O dangling bond (backed by one Si) with added OH near the interface of SiO2 on Si(001), a-SiO₂ side of interface 1, d = 4.0 Å / r²SCAN (remark: one site in one model; the site was built around H, so may be tight; a lower structure may be missing; not checked against measurements) / passivation reaction energy (negative if exothermic) exchanging atoms with O2 molecules and H2 molecules (Fermi level at mid-gap of Si): -0.25 eV / passivation reaction energy (negative if exothermic) from H2O, releasing 1/2 H2 (Fermi level at mid-gap of Si): 2.23 eV